Calculated properties

[PBEsol on HSE06 geometries] monoclinic Ga2O3, defect pair of a magnesium-for-gallium substitution and a silicon-for-gallium substitution (Mg_{Ga}–Si_{Ga}), charge +1, spin 1/2, on the Ga site with 4 O at a mean 1.84 Å and the Ga site with 6 O at a mean 2.00 Å, about C1 symmetry, nucleus: Ga with 4 O at 1.81 to 1.92 Å, 1.92 Å from the atom with the most spin (remark: the isotropic part lacks core polarization): ⁶⁹Ga isotropic hyperfine coupling = -61.0 MHz, anisotropic part (A∥ − a_iso)/2 of the ⁶⁹Ga hyperfine interaction = 1.40 MHz